DFT results

Calculations on Sn$_{2}$ZrCa$_{3}$O$_{9}$ in Cmmm with MACE-MPA-0 (machine-learned potential) yield a ΔE$_{f}$ of -2.57 eV per atom.
Calculations on TiNb2MoCo8 in P-4m2 with DFT-PBE (remark: doubtful) yield a net magnetic moment μ of 0.45 μ_B/atom.
With PET-OMat-S (machine-learned potential), we obtain for Ni$_{3}$Pd$_{5}$ in Cmm2 a compression modulus of 173 GPa.
With DFT-PBEsol, we obtain for Mo$_{2}$W$_{2}$Nb in Fmm2 (ε$_{biax}$ = -1.5% in the (001) plane) a near-Fermi-level density of states (DOS, window half-width ≈ 0.2 eV) of 0.468 states/eV per atom, a strain energy E$_{s}$ of 10.90 meV per atom and a half-trace of the in-plane stress tensor (compression negative) of -7.294 GPa.
With hybrid DFT (HSE06), we obtain for γ-MgH$_{2}$ (+2% equibiaxial strain in (001), other strain components zero) a calculated energy gap of 4.81 eV.
Calculations on Al$_{2}$YLaO$_{6}$ in Imm2 with SevenNet-0 (machine-learned potential) (remark: without LO-TO splitting) yield a highest optical phonon frequency at Γ of 725 cm-1.
With DFT-PBEsol, we obtain for ZnGaInO$_{4}$ in R3m (ε$_{biax}$ = +1.2% in the (0001) plane) an atomic volume of 11.9 Å3/atom.
Calculations on zinc-blende Si$_{0.5}$Ge$_{0.5}$ (-2.25% equibiaxial strain in (001), other strain components zero) with PET-OMAD-S (machine-learned potential) yield a strain energy E$_{s}$ of 12.40 meV per atom and a half-trace of the in-plane stress tensor (compression negative) of -4.381 GPa.